CrB-type ScSi, (100) in-plane biaxial strain of +3%, no out-of-plane cell relaxation
functional: DFT-r2SCAN
near-Fermi-level density of states (DOS, window half-width ≈ 0.2 eV): 0.530 states/eV per atom
Fermi velocity averaged over the Fermi surface: 4.335 10⁵ m/s
energy relative to the unstrained structure: 24.91 meV atom⁻¹
average in-plane stress (tensile positive): 6.871 GPa

CoAu4Mg3 intermetallic in I4/mmm
functional: BEEF-vdW
cell volume per atom: 17.5 Å³/atom

Ag2MnSeO6 in R3, spins up-up-down
functional: CAM-B3LYP
magnetic moment: 0.10 μ_B/atom

MgZn5O6 (magnesium zinc oxide) in C222
functional: rigid-ion Morse (force field)
cell volume per atom: 11.7 Å³/atom